First-principles data

Formula  Space group  Theory  Result
CsSrRhF6  Imma  r2SCAN shifted to the HSE06 gap  a-axis refractive index at 589 nm 1.63; index of refraction for b-polarized light (589 nm) 1.58; real part of the refractive index for E ∥ c at 589 nm 1.57
Fr₂O₃Sn  Cmcm, orthorhombic  r2SCAN shifted to the HSE06 gap  a-axis refractive index at 589 nm 1.90; index of refraction for b-polarized light (589 nm) 1.90; real part of the refractive index for E ∥ c at 589 nm 1.92
H₄NO₇P₂V  P2₁/c, monoclinic  r2SCAN+U shifted to the HSE06 gap  principal refractive index at 589 nm (13° from a) 1.63; index of refraction for b-polarized light (589 nm) 1.68; RI at 589 nm (30° from the c axis) 1.69
Mg₂NpRb₃S₆  C2/m, monoclinic  r2SCAN+rVV10 shifted to the HSE06 gap  RI (λ = 589 nm, ⊥ ab plane) 2.29; principal refractive index at 589 nm (18° from a) 2.47; index of refraction at 18° to the b-axis for a wavelength of 589 nm 2.54
FGaO  Fddd, orthorhombic  r2SCAN shifted to the HSE06 gap  a-axis refractive index at 589 nm 1.77; index of refraction for b-polarized light (589 nm) 1.79; real part of the refractive index for E ∥ c at 589 nm 1.79
RbYCuBr5  C2/c  r2SCAN+rVV10 shifted to the HSE06 gap  RI at 589 nm (25° from the c axis) 1.84; principal refractive index at 589 nm (46° from a) 1.89; index of refraction for b-polarized light (589 nm) 1.90
CH₆BeCl₃P  Pc, monoclinic  r2SCAN+rVV10 shifted to the HSE06 gap  refractive index nearly perpendicular to (100) at a wavelength of 589 nm 1.69; index of refraction for b-polarized light (589 nm) 1.69; RI at 589 nm (4° from the c axis) 1.70
MgO₈S₂Sr  R3̄, rhombohedral  r2SCAN shifted to the HSE06 gap  RI at 589 nm (polarization ⊥ c) 1.66; real part of the refractive index for E ∥ c at 589 nm 1.64
N₇NaP₄  Pmn2₁, orthorhombic  r2SCAN shifted to the HSE06 gap  a-axis refractive index at 589 nm 1.98; index of refraction for b-polarized light (589 nm) 1.94; real part of the refractive index for E ∥ c at 589 nm 1.95
ZnV₂O₆ (zinc metavanadate)  C2/c, monoclinic  r2SCAN shifted to the HSE06 gap  principal refractive index at 589 nm (29° from a) 2.40; RI at 589 nm (57° from the c axis) 2.53; index of refraction for b-polarized light (589 nm) 2.78
Ba3Zr2O7  I4/mmm  r2SCAN shifted to the HSE06 gap  RI at 589 nm (polarization ⊥ c) 2.03; real part of the refractive index for E ∥ c at 589 nm 2.06
SrSnTeSe  Pmm2  r2SCAN+rVV10 shifted to the HSE06 gap  a-axis refractive index at 589 nm 3.23; index of refraction for b-polarized light (589 nm) 2.95; real part of the refractive index for E ∥ c at 589 nm 2.97
CuAsO4  C2/c  r2SCAN shifted to the HSE06 gap  index of refraction for b-polarized light (589 nm) 2.11; RI at 589 nm (41° from the c axis) 2.30; principal refractive index at 589 nm (34° from a) 2.41
K2PoCl8  C2/m  r2SCAN shifted to the HSE06 gap + spin-orbit coupling  index of refraction for b-polarized light (589 nm) 1.83; principal refractive index at 589 nm (24° from a) 1.84; RI at 589 nm (49° from the c axis) 2.12
PaRb₃Te₄  Cmmm, orthorhombic  r2SCAN+rVV10 shifted to the HSE06 gap  a-axis refractive index at 589 nm 2.44; index of refraction for b-polarized light (589 nm) 2.95; real part of the refractive index for E ∥ c at 589 nm 3.13
Cs₂Hg₃S₈Sn₂  P1̄, triclinic  r2SCAN+rVV10 shifted to the HSE06 gap  RI at 589 nm (34° from the c axis) 2.38; principal refractive index at 589 nm (43° from a) 2.45; index of refraction at 44° to the b-axis for a wavelength of 589 nm 2.52
Na3Sc2TiS6  C2/m  r2SCAN shifted to the HSE06 gap  refractive index n for 589 nm light polarised almost normal to the a–b plane 2.33; index of refraction at 41° to the b-axis for a wavelength of 589 nm 2.61; principal refractive index at 589 nm (42° from a) 2.64
ordered FeTe₀.₇₅Se₀.₂₅  P1, triclinic  r2SCAN+rVV10 shifted to the HSE06 gap  index of refraction at 6° to the b-axis for a wavelength of 589 nm 3.23; RI at 589 nm (5° from the c axis) 4.18; refractive index n at 589 nm for polarisation normal to (100) 4.57
KO₆RhSr₃  R3̄c, rhombohedral  r2SCAN shifted to the HSE06 gap  RI at 589 nm (polarization ⊥ c) 1.83; real part of the refractive index for E ∥ c at 589 nm 1.51
CaCr2HfO6  R3  r2SCAN+U shifted to the HSE06 gap  RI at 589 nm (polarization ⊥ c) 2.13; real part of the refractive index for E ∥ c at 589 nm 2.10
BaO₁₆V₈  P1̄, triclinic  r2SCAN+U shifted to the HSE06 gap  RI at 589 nm (37° from the c axis) 2.03; principal refractive index at 589 nm (31° from a) 2.22; index of refraction at 30° to the b-axis for a wavelength of 589 nm 2.40
Al₂Na₂S₆Zr  C2/m, monoclinic  r2SCAN shifted to the HSE06 gap  RI (λ = 589 nm, ⊥ ab plane) 2.31; a-axis refractive index at 589 nm 2.61; index of refraction for b-polarized light (589 nm) 2.62
InNaP₂Rb₂  Ibam, orthorhombic  r2SCAN+rVV10 shifted to the HSE06 gap  a-axis refractive index at 589 nm 2.87; index of refraction for b-polarized light (589 nm) 2.93; real part of the refractive index for E ∥ c at 589 nm 3.09
AgFSeSn  P4/nmm, tetragonal  r2SCAN shifted to the HSE06 gap  RI at 589 nm (polarization ⊥ c) 5.02; real part of the refractive index for E ∥ c at 589 nm 3.23